DFT results

Q: What does DFT (r2SCAN) give for the LaOS (311) surface [Cmce, #64] (top layer O2S, then La4S2)?
A: The calculated band gap at the surface is 1.83 eV.

Q: What does r2SCAN+rVV10 give for the ScAuBaTe3 (10-1) surface [P2_1/m, #11] (top layer Ba, then Te)?
A: The calculated band gap at the surface is 0.31 eV.

Task: estimate the DFT (r2SCAN) result for the LiSbF6 (10-14) surface [R-3, #148] (top layer F, then F).
Answer: calculated band gap at the surface 5.47 eV

Task: estimate the r2SCAN+rVV10 result for the (110) surface of Ag2Sn3Se4 [C2/m] (ending in Sn over AgSe).
Answer: calculated band gap at the surface 0.35 eV

Task: estimate the DFT (r2SCAN) result for the (010) surface of Cu2WO4 [P-1] (ending in half a plane of O over half a plane of O and CuW).
Answer: calculated band gap at the surface 1.30 eV

Q: What does DFT (r2SCAN) give for the CoP2 (100) surface [P2_1/c, #14] (top layer P, then Co)?
A: The calculated band gap at the surface is 0.00 eV.

Task: estimate the r2SCAN+rVV10 result for the (001) surface of Nb2SiTe4 [P21/c] (ending in 2 Te over Nb2Si).
Answer: calculated band gap at the surface 0.18 eV

Task: estimate the DFT (r2SCAN) result for the m-NbLaO4 (11-1) surface (top layer O, then La).
Answer: calculated band gap at the surface 4.32 eV